{"formula": "CaMgLa2", "sg": "P4mm", "case": "neutral O interstitial, 32-atom cell", "xc": "GGA-PBEsol", "DOS within ~0.4 eV of EF [states/eV per atom]": 1.151}
{"formula": "Ir2 Ni1(001) surface", "sg": "Pnma", "case": "3.9 Å thick film", "xc": "PBEsol+DMFT", "largest long-lived d-shell local moment in the paramagnetic state [μB]": 0.551, "largest instantaneous d-shell magnetic moment [μB]": 1.082, "quasiparticle mass renormalisation": 1.989}